DFT results

Q: What does RPBE ΔSCF on r2SCAN+rVV10 geometries give for a C atom (bonded to H, O and 2 C) of intact adsorbed AlMe2(OiPr) on Ir(111), with a quarter layer of O in fcc hollows (2×2) (coverage 0.98 per nm²) (remark: its lab check passed, but had no case like this; at best metastable, as a reacted form is lower)?
A: The C 1s core-electron binding energy (CEBE) from EF on a scale anchored to one measured line is 285.25 eV.

Task: estimate the r2SCAN + T-matrix and Boltzmann transport result for Bi on Si's site in 3C-SiC (F-43m) (charge +1, no free-carrier scattering) (remark: this method missed its lab check on dopants that give free carriers; the defect's scattering is probably a little low).
Answer: defect concentration for a 10% reduction in lattice thermal conductivity at room temperature 1.5e+18 cm⁻³ and defect concentration for a 50% reduction in lattice thermal conductivity at room temperature 3.9e+19 cm⁻³

Task: estimate the r2SCAN+rVV10 result for a slab model of the orthorhombic Pca21 Hf0.5Zr0.5O2 (011) surface (free-standing, 8 cation layers) (polar axis c, Hf and Zr in alternate planes, with 1 × (O replaced by NH) on each face per 37 Å² cell, faces named by its polarization as cut) (remark: not checked against measurements; the film left that phase as it relaxed, and what it became depends on the search).
Answer: cation layer 7 effective coordination number (layers numbered from the +P face) 6.4 and cation layer 8 effective coordination number (layers numbered from the +P face) 5.6

Task: estimate the GGA-PBEsol result for a lone Cu atom adsorbed on Ti(0001) with both in-plane lattice constants expanded by 3%.
Answer: shortest distance to an Ti atom at the most stable adsorption site 2.52 angstrom, adatom z coordinate at its ground-state site, with the clean surface's topmost atom at z = 0 1.78 angstrom and size of the adatom's Hirshfeld spin moment at its lowest-energy binding site 0.03 Bohr magnetons